hexagonal C40 TiSi2, (0001) slab, 4.4 Å thick film | PET-OMAD-S (machine-learned potential) | surface formation energy: 1.9 J m⁻²